Simulation summary

- PtNi2, thin film exposing the (110) face, about 8 Å thick ({100} on the underlying cubic axes), with Pd for the outermost Pt: DFT (PBEsol) work function 5.04 eV
- AsSbSTe2, sheet, under +1.5% of biaxial strain in its plane: PBE+D3(BJ) (remark: doubtful) ionization energy 6.10 eV
- InGaNAs [R3m], (11-20) face, 5.7 Å film: DFT (PBE) theoretical band gap 0.28 eV
- TiCoSb [R3m], neutral Co-on-Sb antisite, under -2% of biaxial strain in the (111) plane (on the ordered crystal's own axes), 24-atom cell, from the pure elements: SevenNet-l3i5 (machine-learned potential) formation energy 2.49 eV
- PtNiSi2 [Pmn2_1], (100) face, 7.0 Å film: DFT-LDA (remark: doubtful: it includes the strain energy of another functional's geometry) surface energy 1.95 J/m2
- W2Re, thin film exposing the (001) face, about 13 Å thick ({110} on the underlying cubic axes), with V for the outermost W: DFT-LDA mean distance to the nearest neighbour 2.529 Å, height between the outermost atoms 10.42 Å, distance from a replaced site to the nearest atom of the rest of the film 2.446 Å
- MnP-type PdGe [Pnma], (010) surface, 7.0 Å film: DFT (PBEsol) work function 4.55 eV
- Cd2AsI [R3m], (11-20) surface, 6.7 Å film: DFT (PBEsol) mean distance to the nearest neighbour 2.620 Å, distance between the film's outermost nuclei 5.064 Å, shortest distance between two atoms 2.517 Å
- tetragonal AgGaS2, (110) face, 6.1 Å film: HSE06@PBE ionization energy 6.76 eV
- α-alane (AlH3), (11-20) face, 6.6 Å film: DFT (PBEsol) distance between the film's outermost nuclei 6.559 Å, shortest distance between two atoms 1.603 Å
- MgZnSn2O6 [R3], neutral vacant O site (site 1 of 2), 40-atom cell, from the pure elements: PBE+D3 (remark: doubtful: it includes the strain energy of another functional's geometry) formation energy 3.80 eV
- In2GaAlO6 [R3], Sn substituting for Al, 1 in 4: DFT (PBE) lattice constant a 5.353 Å, lattice constant c 14.10 Å, mean distance from the doped site to its 6 nearest neighbours 2.115 Å, change in volume per atom 3.564 %
- SnSiO4 [C222_1], (110) face, 10.5 Å film: SevenNet-0 (machine-learned potential) surface energy 0.46 J/m2
- ZrNbN2 [P-6m2], (11-20) face, 9.2 Å film: r²SCAN+rVV10 (remark: doubtful: it includes the strain energy of another functional's geometry) surface energy 2.77 J/m2
- Mo2S3Se [P-3m1], neutral vacant Mo site (next to 6 S), 36-atom cell, from the pure elements: rSCAN (remark: doubtful: it includes the strain energy of another functional's geometry) formation energy 6.92 eV
- LiFe6Ge4 [R-3m]: DFT (PBEsol) net magnetic moment 0.85 μB/atom
- NiSe [R3m], (11-20) face, 4.9 Å film: DFT (PBEsol) surface energy 0.74 J/m2
- HfTaAlC [P-3m1], N substituting for C (next to 6 Ta), 1 in 8: SevenNet-0 (machine-learned potential) substitution energy -0.71 eV
- Laves phase KBi2, neutral vacant K site, 24-atom cell, Bi-rich: PET-OMat-S (machine-learned potential) formation energy 0.32 eV
- Al4P3As [Cm], (010) surface, 3.9 Å film: DFT (PBE) (remark: doubtful: it includes the strain energy of another functional's geometry) surface energy 0.69 J/m2
- VWN2 [Imm2]: DFT (PBE) bulk modulus 356 GPa
- TiMoSeTe3 [P3m1], Br substitutional on Te (site 1 of 3), 1 in 12: rev-vdW-DF2 density of states within about 0.4 eV of the Fermi level 0.455 states/eV per atom
- LiAlO2 [P41212], (001) surface, 7.8 Å film: DFT (PBEsol) electron affinity 2.56 eV
- TiMoC2 [R-3m], (11-20) face, 4.5 Å film: DFT-LDA work function 4.53 eV
- TiSiC2 [P3m1], neutral vacant C site (next to 1 Si and 3 Ti), 36-atom cell, from the pure elements: DFT (PBEsol) formation energy 0.96 eV
- Cu3Au-type PtNi3: DFT (PBEsol) density of states within about 0.2 eV of the Fermi level 1.667 states/eV per atom, spin polarisation near the Fermi level -69.59 %, largest spin moment on one atom 0.725 μB
- SnSSe [Imma], (110) surface, 10.6 Å film: DFT (PBE) electron affinity 5.18 eV
- GaAl3As4 [Cm], (010) surface, 4.0 Å film: SevenNet-l3i5 (machine-learned potential) surface energy 0.52 J/m2
- layered Li2MnO3 [C2/m], neutral Li vacancy (site 2 of 3), 36-atom cell: DFT (PBEsol) mean outward shift of the defect site's first shell of neighbours 0.043 Å, largest shift of a host atom 0.119 Å
- Hf2NbWO8 [P1]: PET-MAD-S 1.6 (machine-learned potential) shear modulus (Hill average) 84.82 GPa, Young's modulus (Hill average) 224.9 GPa, highest zone-centre vibration of the computed cell 694.7 cm⁻¹, energy of mixing from HfWO4 and HfNbO4 in the Pc structure 1.038 meV/atom, Poisson's ratio (Hill average) 0.326, longitudinal speed of sound in a polycrystal 5.868 km/s
- WZ AlAs, (11-20) face, 8.0 Å film: DFT (PBEsol) mean distance to the nearest neighbour 2.428 Å, distance between the film's outermost nuclei 6.456 Å, shortest distance between two atoms 2.408 Å
- MgCdS2 [R3m], As substituting for S (next to 1 Cd and 3 Mg), 1 in 14: SCAN net spin moment of the cell 1 μB, largest spin moment on one atom 0.290 μB